Computed values

PBE+D3(BJ) predicts that SnSeTe (space group R3m) (remark: without LO-TO splitting) has a top zone-centre optical mode of 169 cm^-1.

PBE+D3(BJ) gives the calcium magnesium zinc oxide Ca2MgZn3O6 (space group R3) (-2% equibiaxial strain in (0001)) a directional harmonic mean hole mass ⟨1/mh*⟩⁻¹ of 1.819 m₀.